Task: estimate the HSE06 result for interstitial Mn in ordered Hf0.5Zr0.5O2 (No. 2) (chemically ordered alloy, elemental reservoirs (Δμi = 0 for all species)) (remark: a lower state may be missing; a hybrid suits this metal reservoir poorly; not checked against measurements).
Answer: formation energy with Fermi level in mid gap 0.47 eV, most stable charge with Fermi level in mid gap 2 e, formation energy with Fermi level at valence band top (charge +4) -7.48 eV, formation energy with Fermi level at valence band top (charge +3) -7.23 eV, formation energy with Fermi level at valence band top (charge +2) -4.98 eV and formation energy with Fermi level at valence band top (charge +1) -0.99 eV

Task: estimate the rev-vdW-DF2 result for an ordered monolayer of the phosphonic acid C6H7O3P (R-PO(OH)2 → RPO3H* + ½ H2, R = phenyl) on bare Rh(111) (4.6 molecules per nm², 2 per cell) (remark: this kind of calculation missed its lab check; such tilts were far too large).
Answer: mean tilt of the tails from the surface normal 12 degrees